Computed values

He + Re system (two neutral atoms in free space), lowest-lying state found, central collision (b = 0), energy in the centre-of-mass frame / scalar-relativistic LDA (remark: not checked against measurements) / r_min(E = 300 eV): 0.4726 Å / r_min(E = 1000 eV): 0.2989 Å / r_min(E = 3000 eV): 0.1836 Å
niobium trialuminide (NbAl3) (space group I4/mmm), hydrogen trapped by the aluminum vacancy, most favorable of the nonequivalent Al sites, H surrounded by 2 Nb and 2 Al atoms / r2SCAN meta-GGA (remark: not checked against measurements; it has a very soft mode at the vacancy, so its vibrations are rough) / E_b of interstitial H to the vacancy (with ZPE, E_b > 0 for attraction): 0.90 eV
amorphous In-Ga-O with In:Ga = 1:5, Ga atom (neighbours O at 1.82, 1.89 and 1.91 Å; nearest metal Ga at 2.89 Å; 1.87 Å from the defect) with the most spin in its sphere at an O vacancy (charge +1; the missing O was bonded to 4 Ga; nearest metals Ga at 1.9 Å, Ga at 2.1 Å, Ga at 2.4 Å, Ga at 2.4 Å and Ga at 3.2 Å) / HSE06 on r²SCAN geometries (remark: a learned potential made the glass; this form is never the stable one in HSE06) / s-channel spin population in the atom's projector augmented-wave sphere: 0.131 electrons / p-projected spin density integrated over the atomic PAW sphere: 0.113 electrons / atomic d spin population ρ_d within the PAW radius: 0.011 electrons
amorphous In-Zn oxide (In:Zn = 1:2), O vacancy (charge +1; the missing O was bonded to 2 In and 2 Zn; nearest metals In at 1.7 Å, Zn at 2.2 Å, Zn at 2.5 Å, In at 2.6 Å and Zn at 2.9 Å) / HSE06 hybrid DFT (remark: not checked against measurements; a learned potential made the glass; it may ionize in a larger cell) / E_q − ½(E_(q−1) + E_(q+1)) (> 0: charge state q never stable): 0.66 eV